CrNi3Pt4 intermetallic [I4/mmm, No. 139]
functional: DFT (r2SCAN)
magnetic moment on the chromium atom: -3.02 μ_B
magnetic moment on the platinum atom: 0.26 μ_B

Co3Ga3Ge (cobalt gallium germanide) [R-3m, No. 166]
functional: DFT (r2SCAN)
magnetic moment on the cobalt atom: 0.60 μ_B

Sc3SiN [P4/mbm, No. 127]
functional: DFT (r2SCAN)
magnetic moment on the silicon atom: -0.03 μ_B

LuCmV2O8 [I-4m2, No. 119]
functional: DFT (r2SCAN)
Cm magnetic moment: 6.38 μ_B

AgMn(PO4)2 [P-1, No. 2]
functional: r2SCAN+U
magnetic moment on the silver atom: -0.31 μ_B
magnetic moment on the manganese atom: 2.58 μ_B

PaHSeI [R3m, No. 160]
functional: r2SCAN+rVV10
magnetic moment on the protactinium atom: 0.75 μ_B
magnetic moment on the selenium atom: -0.03 μ_B

vanadium disulfide [P63mc, No. 186]
functional: r2SCAN+rVV10
magnetic moment on the vanadium atom: 1.05 μ_B

Mo4Fe2N [Fd-3m]
functional: DFT (r2SCAN)
magnetic moment on the iron atom: 2.42 μ_B

AuInCr4S8 (gold indium chromium sulfide) [F-43m, No. 216]
functional: DFT (r2SCAN)
magnetic moment on the gold atom: -0.05 μ_B
magnetic moment on the chromium atom: 2.78 μ_B

PuFeZn2H8 (plutonium iron zinc hydride) [P-3m1, No. 164]
functional: DFT (r2SCAN)
magnetic moment on the plutonium atom: 4.78 μ_B
magnetic moment on the iron atom: 0.31 μ_B

Na2LiPuBr6 (sodium lithium plutonium bromide) [R3, No. 146]
functional: r2SCAN+rVV10
magnetic moment on the plutonium atom: 4.79 μ_B

TiZnBi intermetallic [I4/mmm, No. 139]
functional: DFT (r2SCAN)
magnetic moment on the titanium atom: 0.23 μ_B

TlNiFe2Cl8 (thallium nickel iron chloride) [Cm, No. 8]
functional: r2SCAN+U+rVV10
magnetic moment on the nickel atom: -1.64 μ_B

Y3Pt intermetallic [Cmcm, No. 63]
functional: DFT (r2SCAN)
magnetic moment on the platinum atom: 0.06 μ_B

C16H28CoN10O10 [P-1, No. 2]
functional: r2SCAN+rVV10
magnetic moment on the cobalt atom: 2.61 μ_B

Sc8MgC4 [C2/m]
functional: DFT (r2SCAN)
magnetic moment on the magnesium atom: -0.04 μ_B

Cr3FeIr12 intermetallic [P4/mmm, No. 123]
functional: DFT (r2SCAN)
magnetic moment on the iron atom: -3.21 μ_B

KCeP2S6 [P21/c, No. 14]
functional: DFT (r2SCAN)
magnetic moment on the cerium atom: 1.00 μ_B

V2Co3Ga2 intermetallic [R-3m, No. 166]
functional: DFT (r2SCAN)
magnetic moment on the vanadium atom: 0.37 μ_B

Sr2InNpS6 (strontium indium neptunium sulfide) [P21/c, No. 14]
functional: r2SCAN+rVV10
magnetic moment on the neptunium atom: 2.33 μ_B

KLiNpBr5 (potassium lithium neptunium bromide) [C2/c, No. 15]
functional: r2SCAN+U
magnetic moment on the neptunium atom: 3.78 μ_B

TaNbFe intermetallic [I4mm, No. 107]
functional: DFT (r2SCAN)
magnetic moment on the tantalum atom: -0.29 μ_B
magnetic moment on the niobium atom: -0.35 μ_B
magnetic moment on the iron atom: 1.94 μ_B

Ni2RhB (nickel rhodium boride) [Cmcm, No. 63]
functional: DFT (r2SCAN)
magnetic moment on the nickel atom: 0.21 μ_B
magnetic moment on the rhodium atom: 0.18 μ_B

cubic inverse Heusler Mn2RhSn
functional: DFT (r2SCAN)
magnetic moment on the tin atom: 0.03 μ_B